First-principles data

crystal, symmetry, case, theory, quadrupole coupling eQVzz/h of ²⁷Al [MHz], net spin on the atom (in its Voronoi cell) [electrons]
2H-aluminum nitride, -, "Be–Hf defect pair (Be_Al–Hf_Al), charge -1, spin 1/2, about C1 symmetry, nucleus: Al with 4 N at 1.87 to 1.90 Å, 5.41 Å from the atom with the most spin", r2SCAN on HSE06 geometries, 2.09, 0.007
alpha-Al2O3, R-3c, "Ca on Al's site next to Cl on O's site, charge +1, spin 1/2, about C1 symmetry, nucleus: Al with 6 O at 1.78 to 2.22 Å, 2.22 Å from the atom with the most spin", PBEsol on HSE06 geometries, -7.65, -0.002